Computed values

Calculations on trigonal InAl3Sb4 in P3m1, No. 156 (+1% biaxial strain in the (11-20) plane) with r2SCAN+D3(BJ) yield a volume of 30.8 Å³ per atom. Calculations on hexagonal TlGaSSe in P6_3mc, No. 186 (+1.2% biaxial strain in the (0001) plane) with rVV10 yield a volume of 27.5 Å³ per atom. With GGA-PBEsol, we obtain for hexagonal SrZn5 in P6/mmm, No. 191 a formation energy of -0.15 eV per atom. With HSE, we obtain for cubic CaLiYIn in F-43m, No. 216 (on the lattice of CaLiScIn) a lowest optical phonon at the zone centre (negative if imaginary) of 132.4 cm⁻¹. With r²SCAN, we obtain for rhombohedral RuCuBi2O6 in R3, No. 146 (at 6 GPa) (remark: not the ground state) a largest spin moment on one atom of 1.354 μB. Calculations on tetragonal V4NbC4 in I4/m, No. 87 with HSE yield a formation energy of -0.65 eV per atom. Calculations on tetragonal NiAu2Zn in P4/mmm, No. 123 with DFT-LDA yield a density of states within about 0.2 eV of the Fermi level of 0.270 states/eV per atom and a mean Fermi velocity of 5.330 10⁵ m/s. With r²SCAN, we obtain for rhombohedral Cs3AsS3 in R3m, No. 160 a density of 3.790 g/cm³, a mean distance to the nearest neighbour of 2.767 Å, a lattice constant a of 11.06 Å, a lattice constant c of 7.073 Å and a mean distance from the As site to its 3 nearest neighbours of 2.253 Å. Calculations on cubic CeAg2Ga in Fm-3m, No. 225 with r²SCAN yield an elastic constant C12 of 66.34 GPa, an elastic constant C44 of 4.73 GPa, a largest spin moment on one atom of 0.943 μB, a Poisson's ratio (Hill average) of 0.455, a longitudinal speed of sound in a polycrystal of 3.167 km/s and a transverse speed of sound in a polycrystal of 0.912 km/s. Calculations on Mg3RhCd2 in P4/mmm with DFT-LDA yield a volume of 17.5 Å³ per atom. With HSE, we obtain for orthorhombic Zn4SSe2Te in Pmm2, No. 25 a calculated smallest direct gap of 2.101 eV. With OFR2, we obtain for monoclinic VNi5 in C2/m, No. 12 (+0.5% uniaxial strain along [001]) a density of states within about 0.2 eV of the Fermi level of 1.040 states/eV per atom.